Calculated properties

LAK on r²SCAN geometries run on a-InGaZnO4 cooled at a rate of 270 × 10¹² K/s, O atom (bonded to 2 In and 2 Ga; 3.95 Å from the defect) at interstitial H (charge -1; as H on metal; nearest metals Ga at 1.5 Å, Zn at 2.5 Å, In at 2.6 Å, Zn at 2.9 Å and In at 3.3 Å) (remark: such values missed their lab check; a learned potential made the glass; usually not the lowest form at this charge) finished: ¹⁷O quadrupole coupling constant (C_Q) = 4.58 MHz